First-principles data

- ZrPt8 [I4/mmm], (100)-oriented surface, slab thickness = 8.4 Å: r2SCAN meta-GGA nearest-neighbor distance averaged over all atoms 2.734 angstrom, film thickness (nucleus to nucleus) 7.021 angstrom, shortest interatomic distance 2.722 angstrom
- Sc2Se, slab model of the (100) surface, ca. 7 Å thick, outermost scandium exchanged for silver: GGA-PBEsol nearest-neighbor distance averaged over all atoms 2.675 angstrom, z_max − z_min of the atomic positions 6.783 angstrom, substituent–host NN distance in the slab 2.839 angstrom
- Y4AgZn [P4/mmm], (101)-oriented surface, slab thickness = 10.2 Å: r2SCAN meta-GGA nearest-neighbor distance averaged over all atoms 3.059 angstrom, film thickness (nucleus to nucleus) 9.043 angstrom, shortest interatomic distance 3.009 angstrom
- MgAg2GeO4 [I-4], (100)-oriented surface, slab thickness = 5.0 Å: GGA-PBEsol nearest-neighbor distance averaged over all atoms 1.881 angstrom, film thickness (nucleus to nucleus) 4.148 angstrom, shortest interatomic distance 1.720 angstrom
- Pd4Au5 [I4/mmm], (100)-oriented surface, slab thickness = 8.5 Å: r2SCAN meta-GGA nearest-neighbor distance averaged over all atoms 2.771 angstrom, film thickness (nucleus to nucleus) 7.085 angstrom, shortest interatomic distance 2.757 angstrom
- CdSn3Se4 [R-3m], (10-10)-oriented surface, slab thickness = 6.0 Å: GGA-PBEsol nearest-neighbor distance averaged over all atoms 2.678 angstrom, film thickness (nucleus to nucleus) 5.870 angstrom, shortest interatomic distance 2.508 angstrom
- Cu2CdSiS4 [I-42m], (100)-oriented surface, slab thickness = 5.4 Å: HSE06 hybrid DFT nearest-neighbor distance averaged over all atoms 2.178 angstrom, film thickness (nucleus to nucleus) 5.266 angstrom, shortest interatomic distance 2.053 angstrom
- MgRh2 [P63/mmc], (10-10)-oriented surface, slab thickness = 13.2 Å: r2SCAN meta-GGA nearest-neighbor distance averaged over all atoms 2.631 angstrom, film thickness (nucleus to nucleus) 11.89 angstrom, shortest interatomic distance 2.430 angstrom
- CuAl2AsSe2 [I-4m2], (100)-oriented surface, slab thickness = 9.9 Å: r2SCAN meta-GGA nearest-neighbor distance averaged over all atoms 2.394 angstrom, film thickness (nucleus to nucleus) 8.697 angstrom, shortest interatomic distance 2.318 angstrom
- Cd2ZnSe3 [P3m1], (11-20)-oriented surface, slab thickness = 10.5 Å: HSE06 hybrid DFT nearest-neighbor distance averaged over all atoms 2.527 angstrom, film thickness (nucleus to nucleus) 9.049 angstrom, shortest interatomic distance 2.397 angstrom
- Nb2TiVO8 [Cmmm], (100)-oriented surface, slab thickness = 9.9 Å: r2SCAN meta-GGA nearest-neighbor distance averaged over all atoms 1.918 angstrom, film thickness (nucleus to nucleus) 8.978 angstrom, shortest interatomic distance 1.787 angstrom
- LaScAgGa, slab model of the (110) surface, ca. 13 Å thick, outermost gallium exchanged for tin: GGA-PBEsol nearest-neighbor distance averaged over all atoms 2.940 angstrom, z_max − z_min of the atomic positions 10.77 angstrom, substituent–host NN distance in the slab 3.021 angstrom